crystal & symmetry & case & theory & remark & result \\
\hline
BiBr$_3$ & P$\bar{3}$1m & $\mathrm{Te_{Br}}$, with 16.7% tellurium & PBE0@PBE & doubtful & calculated widest DOS gap near the Fermi level E$_F$ 1.774 eV \\
NiCu & C2/m & (110) surface, 9.5 Å film & r²SCAN & doubtful: it includes the strain energy of another functional's geometry & surface energy γ 2.23 J/m^2 \\